r2SCAN run on trigonal YOF, Cr-for-Y substitution (Cr_Y) finished: Bader charge on Cr for defect charge state q = +3 = 2.21 e, Bader charge on Cr for defect charge state q = +2 = 2.12 e, Bader charge on Cr for defect charge state q = +1 = 2.00 e, Bader charge on Cr for defect charge state q = 0 = 1.83 e, Bader charge on Cr for defect charge state q = -1 = 1.42 e, Bader charge on Cr for defect charge state q = -2 = 1.01 e